Simulation summary

r²SCAN+SOC gives holes in germanium(IV) selenide (GeSe2) [Ibam] (remark: The undoped crystal's own electrons and holes change the coefficient by 10 μV/K or more up to 10¹⁸ per cm³ at 900 K, and the second set's often at heavier doping and lower temperature too. Those values hang on the gap, and on giving electrons and holes the same relaxation time. r2SCAN usually makes a gap too narrow. HSE06 gives these bands a gap of 1.71 eV) a maximum S²σ/τ at 300 K for abs(S) ≥ 100 μV/K of 14 ×10¹⁰ W/(m K² s).
HSE06+SOC predicts that negative charge carriers (e⁻) in CaLu2O4 [Fd-3m] has a maximum power factor divided by relaxation time at 300 K of 2.6 ×10¹⁰ W/(m K² s), a maximum power factor divided by relaxation time at 600 K of 7.2 ×10¹⁰ W/(m K² s) and a maximum power factor divided by relaxation time at 900 K of 15 ×10¹⁰ W/(m K² s).
HSE06+SOC predicts that negative charge carriers (e⁻) in Na2S4O6·2H2O [C2] has a maximum power factor divided by relaxation time at 300 K of 22 ×10¹⁰ W/(m K² s), a maximum power factor divided by relaxation time at 600 K of 28 ×10¹⁰ W/(m K² s) and a maximum power factor divided by relaxation time at 900 K of 31 ×10¹⁰ W/(m K² s).
r²SCAN+SOC gives electrons in Ba4BiPO [I4mm] (remark: The undoped crystal's own electrons and holes change the coefficient by 10 μV/K or more up to 10¹⁸ per cm³ at 600 K and up to 10¹⁹ at 900 K, and the second set's often at heavier doping and lower temperature too. Those values hang on the gap, and on giving electrons and holes the same relaxation time. r2SCAN usually makes a gap too narrow. HSE06 gives these bands a gap of 0.69 eV) a maximum power factor divided by relaxation time at 300 K of 3.5 ×10¹⁰ W/(m K² s), a maximum power factor divided by relaxation time at 600 K of 11 ×10¹⁰ W/(m K² s) and a maximum power factor divided by relaxation time at 900 K of 20 ×10¹⁰ W/(m K² s).
HSE06+SOC gives electrons in YSbSe3 [P21/m] a maximum power factor divided by relaxation time at 300 K of 6.1 ×10¹⁰ W/(m K² s), a maximum power factor divided by relaxation time at 600 K of 12 ×10¹⁰ W/(m K² s) and a maximum power factor divided by relaxation time at 900 K of 19 ×10¹⁰ W/(m K² s).
r²SCAN+SOC predicts that holes in Sc2P3N7 [P-42_1m] has a maximum power factor divided by relaxation time at 300 K of 13 ×10¹⁰ W/(m K² s), a maximum power factor divided by relaxation time at 600 K of 29 ×10¹⁰ W/(m K² s) and a maximum power factor divided by relaxation time at 900 K of 40 ×10¹⁰ W/(m K² s).
r²SCAN+SOC predicts that negative charge carriers (e⁻) in BaSc2F8 [C2/m] (remark: The electrons are so heavy that they may hop rather than move in bands, which the calculation assumes) has a maximum power factor divided by relaxation time at 300 K of 12 ×10¹⁰ W/(m K² s), a maximum power factor divided by relaxation time at 600 K of 20 ×10¹⁰ W/(m K² s) and a maximum power factor divided by relaxation time at 900 K of 22 ×10¹⁰ W/(m K² s).
HSE06+SOC gives holes in BaZrTeO6 [P-31c] a maximum power factor divided by relaxation time at 300 K of 11 ×10¹⁰ W/(m K² s), a maximum power factor divided by relaxation time at 600 K of 12 ×10¹⁰ W/(m K² s) and a maximum power factor divided by relaxation time at 900 K of 12 ×10¹⁰ W/(m K² s).
HSE06+SOC gives negative charge carriers (e⁻) in stannite Cu2HgGeS4 a maximum power factor divided by relaxation time at 300 K of 1.5 ×10¹⁰ W/(m K² s), a maximum power factor divided by relaxation time at 600 K of 6.1 ×10¹⁰ W/(m K² s) and a maximum power factor divided by relaxation time at 900 K of 15 ×10¹⁰ W/(m K² s).
HSE06+SOC gives holes in BaAg2ZrS4 [I222] a maximum power factor divided by relaxation time at 300 K of 2.6 ×10¹⁰ W/(m K² s), a maximum power factor divided by relaxation time at 600 K of 7.2 ×10¹⁰ W/(m K² s) and a maximum power factor divided by relaxation time at 900 K of 13 ×10¹⁰ W/(m K² s).
r²SCAN+SOC gives holes in HgCdTeS [R3m] (remark: The undoped crystal's own electrons and holes change the coefficient by 10 μV/K or more up to 10¹⁹ per cm³ at 300 K, up to 10¹⁹ at 600 K and up to 10²⁰ at 900 K, and the second set's often at heavier doping and lower temperature too. Those values, of which some even have their sign reversed, hang on the gap, and on giving electrons and holes the same relaxation time. r2SCAN can close a real gap. HSE06 gives these bands a gap of 0.04 eV) a maximum power factor divided by relaxation time at 300 K of 4.2 ×10¹⁰ W/(m K² s), a maximum power factor divided by relaxation time at 600 K of 8.6 ×10¹⁰ W/(m K² s) and a maximum power factor divided by relaxation time at 900 K of 15 ×10¹⁰ W/(m K² s).
r²SCAN+SOC predicts that electrons in CaCrO4 [Cmcm] has a maximum power factor divided by relaxation time at 300 K of 17 ×10¹⁰ W/(m K² s), a maximum power factor divided by relaxation time at 600 K of 21 ×10¹⁰ W/(m K² s) and a maximum power factor divided by relaxation time at 900 K of 19 ×10¹⁰ W/(m K² s).
r²SCAN+SOC predicts that negative charge carriers (e⁻) in strontium phosphinate (Sr(H2PO2)2) [C2/c] has a maximum power factor divided by relaxation time at 300 K of 11 ×10¹⁰ W/(m K² s), a maximum power factor divided by relaxation time at 600 K of 24 ×10¹⁰ W/(m K² s) and a maximum power factor divided by relaxation time at 900 K of 29 ×10¹⁰ W/(m K² s).
HSE06+SOC gives holes in Ba2CaS3 [P-3m1] a maximum S²σ/τ at 300 K for abs(S) ≥ 100 μV/K of 10 ×10¹⁰ W/(m K² s).
r²SCAN+SOC predicts that negative charge carriers (e⁻) in indium triphosphide (InP3) [R-3m] (remark: The undoped crystal's own electrons and holes change the coefficient by 10 μV/K or more up to 10²⁰ per cm³ at 300 K, up to 10²⁰ at 600 K and up to 10²⁰ at 900 K, and the second set's often at heavier doping and lower temperature too. Those values, of which some even have their sign reversed, hang on the overlap, and on giving electrons and holes the same relaxation time. r2SCAN can close a real gap. HSE06 gives these bands no gap) has a maximum power factor divided by relaxation time at 300 K of 1.1 ×10¹⁰ W/(m K² s), a maximum power factor divided by relaxation time at 600 K of 3.6 ×10¹⁰ W/(m K² s) and a maximum power factor divided by relaxation time at 900 K of 7.0 ×10¹⁰ W/(m K² s).
HSE06 hybrid DFT predicts that negative charge carriers (e⁻) in CsSmS2 [P6_3/mmc] has a maximum power factor divided by relaxation time at 300 K of 11 ×10¹⁰ W/(m K² s), a maximum power factor divided by relaxation time at 600 K of 30 ×10¹⁰ W/(m K² s) and a maximum power factor divided by relaxation time at 900 K of 51 ×10¹⁰ W/(m K² s).